First-principles data

- bare Rh(111), surface Rh atom (bonded to 9 Rh, and to N of the adsorbate; 0.2 Å above the adsorbate-free surface's top heavy atom) beside intact adsorbed NMe3, coverage 1.01 per nm²: PBEsol ΔSCF on r²SCAN+rVV10 geometries (remark: its lab check passed, but had no case like this) binding energy E_b of the rhodium 3d5/2 level with respect to the Fermi energy after calibration to one experimental line 307.08 eV, ΔE_B(Rh 3d5/2) relative to the substrate line -0.14 eV